Crystal & Space group & System & Functional & Remark & Result \\
\hline
bare monoclinic ZrO2(001) & - & ordered monolayer of the alcohol C4H10O (R-OH → RO* + H*, R = butyl, H* on a surface anion) & optB88-vdW on rev-vdW-DF2 geometries & not checked against measurements; the surface may rebuild to a lower form; a small difference, which magnifies errors & reaction energy per additional molecule as coverage goes from 2.48 to 3.73 nm⁻² (negative if favourable) -2.3 eV \\
HCl/hexagonal La₂O₃(0001) at 3.3 HCl nm⁻², from the clean surface & - & reaction HCl(g) → HCl(surface, split or whole), surface area of 1.20 nm² per cell & r2SCAN+rVV10 & not checked against measurements; a rebuilt layer, which a real surface needn't reach & average reaction energy from zero to this coverage -2.36 eV; interval-averaged reaction energy (coverage from 1.7/nm² to the current coverage) -2.62 eV \\
NiSi₂ & Fm3̄m & interstitial Rh diffusion & r²SCAN & - & Bader charge on Rh at the saddle point -1.21 e; m_Rh at the TS 0 Bohr magnetons; relaxation volume at the saddle point 16.6 Å^3; minimum Rh-Si distance at the transition state 2.23 Å; minimum Rh-Ni distance at the transition state 2.45 Å \\
interstitial H near the interface of amorphous SiO2 on monolayer MoS2 & - & 7.7 Å into the amorphous SiO2 from interface 2, bonded to 1 O at charge +1, bonded to 1 Si at charge -1 & HSE06+D3(BJ) & one site in one model; a metastable level; this method missed its lab check & CTL (0/-1) referenced to the VBM of single-layer MoS₂ 1.38 eV; (0/-1) charge transition level relative to the monolayer MoS₂ CBM, measured downward 0.74 eV; (0/-1) charge transition level above the a-SiO₂ VBM 4.11 eV; (0/-1) charge transition level below the CBM of amorphous SiO₂ 3.36 eV \\
diamond cubic Si & Fd-3m & Te on Si's site next to Zn on Si's site, charge +1, spin 1/2, about Cs symmetry, nucleus: Si with 3 Si at 2.32 to 2.36 Å and 1 Zn at 2.39 Å, with the most spin, mean of 2 alike & HSE06 & probably depends on the cell's size; the isotropic part lacks core polarization & Fermi-contact hyperfine coupling a for silicon-29 -43.6 MHz; axial component b of the ²⁹Si hyperfine tensor (A∥ = a + 2b) -20.4 MHz \\
ZrB₂ & P6/mmm & vanadium diffusion by exchange with a vacancy, Zr-site substitutional–vacancy pair, vacancy also on the Zr site & r²SCAN & this method missed its lab check; may not be converged with the cell's size & activation energy of diffusion at a fixed vacancy concentration 5.24 eV \\
4H-SiC & P6₃mc & Mg_Si-Ti_Si associate, 4H host, defect of charge -2 at the Si site having 4 C atoms between 1.88 and 1.89 Å away & r²SCAN & such values missed their lab check & initial-state ΔBE(C 1s) vs. defect-free crystal (single atom at r = 1.3 Å from defect center) -1.95 eV; initial-state C 1s BE shift vs. pristine bulk (one atom at 2.5 Å from the defect center, lower-valued of 2 distinct environments there) -1.17 eV; C 1s BE(defective) − BE(pristine), initial state only, single atom, higher-valued of 2 kinds of site at 2.5 Å from the defect centre -1.09 eV; initial-state C 1s BE shift vs. pristine bulk (one atom at 2.6 Å from the defect center, lower-valued of 2 distinct environments there) -1.97 eV; C 1s BE(defective) − BE(pristine), initial state only, single atom, higher-valued of 2 kinds of site at 2.6 Å from the defect centre -1.87 eV; initial-state Si 2p BE shift vs. pristine bulk (one atom at 2.7 Å from the defect center, lower-valued of 2 distinct environments there) -1.00 eV \\
clean p(2×2)-reconstructed Ge(100) surface with asymmetric (buckled) dimers after uptake of 12.5 I atoms/nm² & - & reaction HI(g) → I(surface) + 1/2 H2(g), surface area of 1.28 nm² per cell & RPBE//r2SCAN+rVV10 & r2SCAN+rVV10 missed its lab check on metals; a lower structure may exist; a rebuilt layer, which a real surface needn't reach & average reaction energy from zero to this coverage -0.52 eV \\
antiparallel-oriented AlSe-on-ZrS₂ heterobilayer (GaSe-type AlSe), AbC-AccA & - & site order bottom to top, uppercase = anion, coherently strained layers & LDA & not checked against measurements & vertical distance between the nearest atomic planes of adjacent layers 2.951 Å; potential step (top vacuum minus bottom vacuum) 135.6 mV; interlayer shear phonon frequency with the layers treated as rigid 18.3 1/cm; out-of-plane rigid-layer mode frequency 38.3 1/cm \\
α-Al₂O₃ & R3̄c & Ga_Al-Y_Al associate, charge +1, spin 1/2, about C1 symmetry, nucleus: Al with 6 O at 1.80 to 2.02 Å, 2.0 Å from the atom with the most spin & r2SCAN on HSE06 geometries & - & ²⁷Al quadrupolar coupling constant 4.51 MHz; N↑ − N↓ in the atom's Voronoi cell -0.006 electrons \\
amorphous InZnO_x (In/Zn = 2/1) & - & In atom (with a share of the trapped electrons; neighbours O at 2.10, 2.15 and 2.17 Å; nearest metal In at 2.78 Å; 1.88 Å from the defect) at an O vacancy holding one H (charge -1; as H on metal; the missing O was bonded to 3 In; nearest metals In at 1.7 Å, In at 1.9 Å, In at 2.2 Å, In at 3.3 Å and In at 3.7 Å) & LAK on r2SCAN geometries & such values missed their lab check, which had only other elements; a learned potential made the glass; it may ionize in a larger cell; metals trap two of the electrons, and in HSE06 such forms are almost never as stable as charge +1 & ¹¹⁵In C_Q -306 MHz; EFG tensor asymmetry 0.38 \\
H interstitial near the Ge(001) interface with SiO₂ & - & distance to interface 2 = 5.6 Å, in a-SiO₂, CN(O) = 1 at q = +1, CN(Si) = 1 at q = -1 & HISS & one site in one model; a metastable level in HSE06; the same calculation in HSE06 missed its lab check & E(0/-1) − E_V, with E_V of Ge 0.29 eV \\
SiO₂(101) (α-cristobalite, single SiOH: 4.9 nm⁻²) & - & Si atom (in C3H9ClSbSiTe; bonded to 3 C and Te) of the adsorbed product of the step O-SbCl2* + Te(SiMe3)2 → O-SbCl(Te(SiMe3))* + SiMe3Cl (earlier: SbCl3 binds at O-H and loses Cl as HCl), surface concentration Γ = 0.61 nm⁻² & r2SCAN ΔSCF on r2SCAN+rVV10 geometries & not checked against measurements; the product may have lower forms; less sure, as electrons probably drifted into a level that the hole pulls down & core-level Si 2p3/2 binding-energy shift (relative to Si bonded to 3 C and Te in gaseous Te(SiMe3)2) -0.12 eV; final-state (screening) part of the Si 2p3/2 shift (relative to Si bonded to 3 C and Te in gaseous Te(SiMe3)2) -0.54 eV \\
GaN(101̄0) (clean surface) & - & etch step CF3I(g) → CF3 (on 1 Ga) + I (on 1 Ga), where the CF3 is held only through its F, with no bond from its C to the surface (CF3I breaking its C-I bond), simulation cell of 0.99 nm² & rev-vdW-DF2//r2SCAN+rVV10 & not checked against measurements & binding energy of the reactant to the surface (negative if bound) -0.94 eV \\
gaseous GeEt & - & name: ethylgermanium & binary-encounter-Bethe (BEB) theory on G0W0 levels//ωB97X-D3(BJ) & not checked against measurements & electron energy at the ionization cross section maximum 60 eV \\
amorphous In-Ga-Zn oxide (In:Ga:Zn = 1:1:4) & - & O atom (bonded to 1 Ga and 3 Zn; 3.98 Å from the defect) at interstitial H (charge +1; as a hydroxyl; nearest metals Zn at 2.4 Å, Ga at 2.4 Å, Zn at 2.6 Å, In at 2.7 Å and Ga at 3.3 Å) & LAK on r2SCAN geometries & such values missed their lab check; a learned potential made the glass; includes a lasting rearrangement of the glass; the sign means little, as η is near 1 & ¹⁷O quadrupolar coupling constant C_Q 1.78 MHz \\
rhombohedral AlLaO₃ & R3̄c & vanadium at the Al position, μ_tot(q = +1) = 1 μB, μ_tot(q = 0) = 2 μB & r²SCAN & such values missed their lab check & relaxation energy in charge state +1, from the equilibrium geometry of charge state 0 0.89 eV; S_HR in charge state +1, from the geometry of charge state 0 24; effective vibrational quantum ħΩ at charge +1 along the generalized coordinate Q between charge states +1 and 0 29 meV; relaxation energy in charge state 0, from the equilibrium geometry of charge state +1 0.93 eV; S_HR in charge state 0, from the geometry of charge state +1 24; effective vibrational quantum ħΩ at charge 0 along the generalized coordinate Q between charge states +1 and 0 30 meV \\
amorphous ZrSiO₄ network & - & one H2 molecule, at one cell's bottleneck, in a ring of 3 Zr, 3 Si and 6 O atoms, centred 1.27 Å from the nearest atom of the undisturbed glass, closest contact H to O 1.94 Å & transition-state theory on r2SCAN+rVV10 & not checked against measurements; a learned potential made the glass; bonds of the glass change; uncertain by an order of magnitude or more; a real film may be far more permeable & log10 permeability coefficient (mol m⁻¹ s⁻¹ Pa⁻¹) for that cell at 25 °C, dilute gas -37.4; log10 permeability coefficient (mol m⁻¹ s⁻¹ Pa⁻¹) for that cell at 200 °C, dilute gas -28.3; log10 permeability coefficient (mol m⁻¹ s⁻¹ Pa⁻¹) for that cell at 400 °C, dilute gas -23.7; log10 permeability coefficient (mol m⁻¹ s⁻¹ Pa⁻¹) for that cell at 900 °C, dilute gas -18.9 \\
pristine W(110) & - & band of the antisymmetric C-H stretch of CH3 bonded to C (the higher in wavenumber of 2 such; 2 modes per cell) at the reacting site after the step Ru(dmbd)(CO)3 → Ru(dmbd)(CO)2* + CO* (dmbd = 2,3-dimethylbutadiene), in-plane cell area of 1.1 nm² & r2SCAN+rVV10 & such values missed their lab check in r2SCAN+rVV10; the product may have lower forms & lowest harmonic frequency in the band 3106 1/cm; harmonic wavenumber of the highest mode in the band 3137 1/cm \\
the aqueous cleavage of the Si-N bond of Si(NHSiH3)2(NH2)-NHSiH3 (a cluster model of silicon nitride) by water (helped by NH3) & - & 3 further explicit waters, etchant at 1 mol/L, associative path & ωB97M-V/SMD//B3LYP-D4 & this method missed its lab check; the change with temperature is unreliable; ωB97M-V's Si-N barriers are far below those from measured etch rates & ΔG‡ at 80 °C (maximum rise in G from the reactants or any prior minimum) 82.9 kJ mol⁻¹; decadic logarithm of the Eyring–Polanyi rate per bond in s⁻¹ at 80 °C with etchant at 1 mol dm⁻³ 0.6 \\
Pd substituting for Ti in amorphous TiB₂ & - & avg. over sites & r²SCAN & not checked against measurements; a learned potential made the glass; some hops end in hardly any well; some hops differ from the host atom's; sites were chosen for an easy hop of the host's atom & E_a(vacancy hop) − E_a(Ti self-hop), from barrier difference minus vacancy binding -1.00 eV \\
a parallel bilayer of H-WTe2 midway between AbA BcB and AbA CaC stacking & - & sites lettered from the bottom, anions in capitals & HSE06-D3(BJ) on r2SCAN+rVV10 geometries & not checked against measurements; sensitive to the layer spacing, which this method didn't relax & energy relative to AbA BcB stacking 42.31 meV per unit cell \\
S site substituted by CH in free-standing 2D 1T-PtS₂ & - & - & dielectric-dependent range-separated hybrid r2SCAN & such values missed their lab check & (+/0) defect level above the top of the valence band 0.42 eV; (+/0) defect level below the bottom of the conduction band 2.74 eV; vacuum-aligned ε(+1/0) -6.84 eV; (0/-) defect level above the top of the valence band 1.39 eV; (0/-) defect level below the bottom of the conduction band 1.77 eV; vacuum-aligned ε(0/-1) -5.87 eV \\
Sr-substituted Pbca Hf₀.₅Zr₀.₅O₂ (antipolar orthorhombic), Sr/(all cations) = 3.12%, compensating O vacancy site fraction = 1.56% & - & film constrained in plane to the (111) net of the polar phase, biaxially strained by +1%, own lowest-energy orientation, alloy modeled by one Zr₁₆Hf₁₅SrO₆₃ SQS & HSE06 on r2SCAN+rVV10 geometries & not checked against measurements & energy relative to the polar o-phase (Pca2_1) film -7.0 meV per formula unit \\
β-Ga₂O₃ & C2/m & Li_Ga-V_O associate, charge +1, spin 1/2, on the Ga site with 4 O at a mean 1.84 Å and the O site with 3 Ga at a mean 1.91 Å, about C1 symmetry, nucleus: Ga with 6 O at 1.92 to 2.07 Å, 2.03 Å from the atom with the most spin & r2SCAN on HSE06 geometries & the isotropic part lacks core polarization; in a test radical the isotropic part was over 25% off the all-electron value & gallium-69 contact hyperfine constant -51.9 MHz; Ga-69 dipolar hyperfine constant A_dip (A∥ = A_iso + 2A_dip) -0.58 MHz \\
Ni₂Si & Pnma & Reᵢ center & optB86b-vdW on r2SCAN geometries & not checked against measurements; it pushes an atom of Ni off its site & dissolution energy of Re, referenced to bulk Re 3.80 eV \\
the reaction SiHCl3* → SiCl3* + H* on Si-terminated TaSi2(10-12) precovered with 7.9 Cl per nm² & - & 1.53 nm² cell & rev-vdW-DF2 & this method missed its lab check on clean surfaces' barriers; the surface itself rearranges; the layer rearranges into a lower form than its reference; counts from the reactant's rearranged layer; the top may be too high, as its layer is in a higher form than the reactant's; may include a further rebuilding of the surface & barrier height from the adsorbed reactant to the transition state 1.50 eV \\
TiO₂(101) (anatase, clean surface) & - & surface Ti atom (bonded to 5 O, and to F of the adsorbate; 0.7 Å below the adsorbate-free surface's top heavy atom; one of 2 alike) beside intact adsorbed ClF3, surface concentration Γ = 0.86 nm⁻² & HSE06 ΔSCF on r2SCAN+rVV10 geometries & its lab check passed, but had no case like this; its calibration, in a metal, may not carry over; at best metastable, as a reacted form is lower; less sure for a transition metal in a compound & Ti 2p3/2 core ionization energy (relative to the vacuum level of the surface with no adsorbate, calibrated using one experimental peak) 463.67 eV \\
amorphous sp²-bonded BN & - & reaction B-N + HCl → B-Cl + H-N of one molecule with one B-N bond, at one 1.47 Å bond picked as typical, with the attacked B bonded to 3 N, and the leaving N to 3 B at angles of 110° and 122° to the bond, in the product & r2SCAN+rVV10 & the glass is a bond-switching model; the molecule splits at another bond first & Bader charge on the attacked B atom 2.23 e; leaving N Bader charge -1.91 e; Bader charge of the chlorine from the molecule -0.72 e; Bader charge q(H) of the transferred atom 0.42 e \\
reaction Al(CH3CH(CH2)CH3)3(g) + 1/4 [CuCl]4(g) → Cu(s) + Al(CH3CH(CH2)CH3)2Cl(g) + CH3C(CH2)CH3(g) + 1/2 H2(g) & - & - & RPBE//rev-vdW-DF2 & this method missed its lab check, putting depositions too far uphill & electronic energy change of the reaction, ΔE -0.65 eV; reaction free energy at 200 °C with each gas at 1 bar -1.67 eV; reaction free energy at 300 °C with each gas at 1 bar -1.85 eV; reaction free energy at 400 °C with each gas at 1 bar -2.04 eV \\
GaInZnO₄ & R3m & Er_Zn center, ordered host, 1×10²⁰ defects per cm³ in charge state +1, excluding free-carrier scattering & HSE06 (partly with r2SCAN force constants) + T-matrix and Boltzmann transport & the same calculation in r2SCAN missed its lab check on dopants that give free carriers; the defect's scattering is probably a little low; the real, disordered material conducts heat much less well & average rate of phonon scattering by defects at 0.5 THz 0.045 ns⁻¹; average rate of phonon scattering by defects at 1 THz 0.93 ns⁻¹; average rate of phonon scattering by defects at 1.5 THz 12 ns⁻¹ \\
H interstitial near the Ge(001) interface with HfO₂ & - & 0.1 Å into the Ge from interface 2, the lower (001) face of Ge against HfO2, bonded to 1 O at charge +1, bonded to 1 O at charge -1, Fermi level at the VBM of Ge, against H2 molecules & HISS & one site in one model; includes a wider rearrangement of the stack; its depth differs with its charge; not checked against measurements & formation energy for a defect charge of +1 -2.54 eV \\